Computed values

compound	theory	remark	highest Γ-point phonon frequency [cm⁻¹]
half-Heusler NaMgP	GGA-PBEsol	without LO-TO splitting	267